{"formula": "K₂Li₂PuS₄", "sg": "C2/m", "xc": "r²SCAN", "centroid of the occupied S 3p PDOS (E_VBM = 0) [eV]": -1.54}